First-principles data

formula	symmetry	system	functional	remark	result	measured
ScZn3AlO6	R3m, #160	-	DSH	-	calculated E_gap 5.39 eV	-
GeTe2	Pbcn, #60	-	r2SCAN+SOC	doubtful: it includes the strain energy of another functional's geometry	ΔH_f 0.10 eV/atom	-
ZnCd4S2Se3	R3m, #160	+2% (0001) biaxial strain	HSE06	-	a 4.281 Å; unit-cell edge length c 51.12 Å; ρ_calc 5.010 g cm⁻³; ⟨d_NN⟩ 2.562 Å; smallest first-neighbour distance of cadmium 2.545 Å; maximum distance from Cd to its first-shell neighbors 2.657 Å	-
ScZn3GaSe6	R3m, #160	-	PBEsol	-	C44 16.64 GPa; Poisson's ratio (Voigt–Reuss–Hill average) 0.330; longitudinal sound velocity v_l (polycrystalline) 4.040 km/s; polycrystalline transverse sound velocity 2.036 km/s; θ_D^el 238.8 K	-
BaV2PdO8	P-3	-2% biaxial strain in the (11-20) plane	vdW-DF2	-	E_strain 3.839 meV per atom; mean in-plane stress (negative in compression) -1.857 GPa	-
TiGe	Pnma	on the lattice of ZrGe	r2SCAN	without LO-TO splitting	highest phonon wavenumber at q = 0 (without LO–TO splitting) 217 cm⁻¹	-
KMgSb	P4/nmm	-	evGW0@r2SCAN	-	calculated E_gap 2.38 eV	-
tetragonal SrRuO3	I4/mcm, #140	+1% (110) biaxial strain	r2SCAN	-	a 5.526 Å; unit-cell edge length c 8.056 Å; ρ_calc 6.392 g cm⁻³; ⟨d_NN⟩ 2.105 Å; smallest first-neighbour distance of oxygen 1.971 Å; maximum distance from O to its first-shell neighbors 2.014 Å	unstrained SrRuO3 (orthorhombic, Pnma): density = 6.484 g/cm³
Mg3ZnSe4	Amm2, #38	-2% (010) biaxial strain	DD-r2SCANH	-	calculated minimum vertical band gap 4.096 eV	-
PbMg3Se2Te2	Amm2, #38	-	r2SCAN	-	ρ_calc 4.592 g cm⁻³; ⟨d_NN⟩ 2.683 Å; a 4.394 Å; unit-cell edge length b 9.992 Å; unit-cell edge length c 11.42 Å; avg. NN distance at the Mg site (4 neighbors) 2.716 Å	-
La7In	Fm-3m, #225	-	HSE06	-	D(E) averaged from about 0.2 eV below to about 0.2 eV above E_F 1.057 states/eV per atom	-
Ba2AlTaO6	Fm-3m, #225	-	GW (G₀W₀@HSE06)	-	calculated E_gap 5.80 eV	-